DFT results

We ran r2SCAN on the (110) surface of cubic SrVO3 (Pm-3m) and found that its surface energy is 1.31 J/m².
We ran r2SCAN on a (001)-oriented surface of Hf$_5$ZrC$_4$ (No. 12) and found that its surface energy is 2.22 J/m².
When a (211)-oriented surface of chalcopyrite ZnSnAs$_2$ is calculated with r2SCAN, the surface energy is 0.69 J/m².
When a (100)-oriented surface of Fe$_9$Co$_7$ (No. 221) is calculated with r2SCAN, the surface energy is 3.02 J/m².
We ran r2SCAN on a (100)-oriented surface of LiAgAl$_2$Se$_4$ (No. 82) and found that its surface energy is 0.61 J/m².
We ran r2SCAN on a (130)-oriented surface of Mn$_2$Rh (No. 63) and found that its surface energy is 1.94 J/m².
We ran r2SCAN on a (111)-oriented surface of ThB$_2$C$_2$ (No. 127) and found that its surface energy is 1.48 J/m².
When the (100) surface of CaPtSb (Pnma) is calculated with r2SCAN+rVV10, the surface energy is 1.06 J/m².
When a (210)-oriented surface of Cd$_4$Te$_3$Se (No. 31) is calculated with r2SCAN+rVV10, the surface energy is 0.35 J/m².
We ran r2SCAN+rVV10 on a (101)-oriented surface of La$_2$ZnSb$_4$ (No. 115) and found that its surface energy is 0.92 J/m².
When a (100)-oriented surface of kesterite AgCuZnSnSe$_4$ is calculated with r2SCAN, the surface energy is 0.55 J/m².
We ran r2SCAN on the (210) surface of B2 MnZn (Pm-3m) and found that its surface energy is 1.62 J/m².